DFT results

r²SCAN gives BiNb4Se8 (space group Imm2) a magnetisation of 0.022 T and a spin polarisation at Fermi level of -62 %.